Calculated properties

Q: What does r2SCAN give for ZrNbGe [Pnma, no. 62]?
A: The bulk modulus is 155 GPa.

Q: What does r2SCAN give for Y2Al3 [Fdd2, no. 43]?
A: The bulk modulus is 74 GPa.

Task: estimate the r2SCAN+U result for Sr16Co7ScNb8O48 [Fm-3m, no. 225].
Answer: bulk modulus 184 GPa

Q: What does r2SCAN give for GdFeO3 [Pnma]?
A: The bulk modulus is 190 GPa.
As measured, it has a bulk modulus of 182 GPa (GdFeO3-type perovskite, isothermal, from high-pressure compression).

Task: estimate the r2SCAN result for CsNi2As2 [C2/m].
Answer: bulk modulus 42 GPa

Task: estimate the r2SCAN+rVV10 result for KBiTe2 [R-3m].
Answer: bulk modulus 30 GPa

Task: estimate the r2SCAN result for ZrGeSb [P4/nmm].
Answer: bulk modulus 105 GPa

Q: What does r2SCAN give for Ba8Ta7O24 [P3m1, no. 156]?
A: The bulk modulus is 130 GPa.

Q: What does r2SCAN give for ErPt5 [P6/mmm, no. 191]?
A: The bulk modulus is 211 GPa.

Q: What does PBEsol give for Zn3Mo2O9 [P21/m, no. 11]?
A: The bulk modulus is 44 GPa.

Q: What does r2SCAN+rVV10 give for GaGeS [P-3m1, no. 164]?
A: The bulk modulus is 42 GPa.

Task: estimate the r2SCAN result for Sr3Y2Ge3O12 [Ia-3d].
Answer: bulk modulus 113 GPa

Task: estimate the r2SCAN result for Hf2Ta3B6 [Cmmm].
Answer: bulk modulus 262 GPa

Task: estimate the r2SCAN result for Cu2CdSiO4 [Pc].
Answer: bulk modulus 99 GPa

Task: estimate the r2SCAN+rVV10 result for SbAs3Te6 [P21/m, no. 11].
Answer: bulk modulus 25 GPa

Q: What does r2SCAN+rVV10 give for Tl2HgSiSe4 [I-42m]?
A: The bulk modulus is 33 GPa.

Q: What does r2SCAN give for V8N [C2/m, no. 12]?
A: The bulk modulus is 210 GPa.

Q: What does r2SCAN give for RhIr3 [P-6m2]?
A: The bulk modulus is 351 GPa.

Task: estimate the r2SCAN result for AgMg2InSe4 [Cm, no. 8].
Answer: bulk modulus 46 GPa

Q: What does r2SCAN give for MnRh4 [I4/m, no. 87]?
A: The bulk modulus is 229 GPa.

Q: What does r2SCAN+rVV10 give for SrCuSn2 [Cmcm, no. 63]?
A: The bulk modulus is 57 GPa.

Q: What does r2SCAN give for Cu8NiGa7O16 [P1]?
A: The bulk modulus is 100 GPa.

Q: What does r2SCAN give for Ba3Cr2MoO9 [P63/mmc]?
A: The bulk modulus is 141 GPa.

Q: What does r2SCAN give for Nd2Ni2In [P4/mbm, no. 127]?
A: The bulk modulus is 77 GPa.

Task: estimate the r2SCAN+U result for Ba8Cr7SbF40 [P1].
Answer: bulk modulus 47 GPa

Q: What does r2SCAN give for ZrBi2 [Pnnm, no. 58]?
A: The bulk modulus is 74 GPa.

Q: What does r2SCAN+U give for Ti2VO4 [Fdd2, no. 43]?
A: The bulk modulus is 176 GPa.

Task: estimate the r2SCAN+D4 result for ZrP2O6F2 [P-3m1, no. 164].
Answer: bulk modulus 38 GPa

Q: What does r2SCAN give for m = 4 monophosphate tungsten bronze W2O4(PO4)?
A: The bulk modulus is 108 GPa.

Q: What does r2SCAN give for Sc3TlN [Pm-3m]?
A: The bulk modulus is 115 GPa.

Task: estimate the r2SCAN+rVV10 result for TlNdTe4 [P4/nbm, no. 125].
Answer: bulk modulus 35 GPa

Task: estimate the r2SCAN+rVV10 result for Ag3VS4 [P-43m, no. 215].
Answer: bulk modulus 27 GPa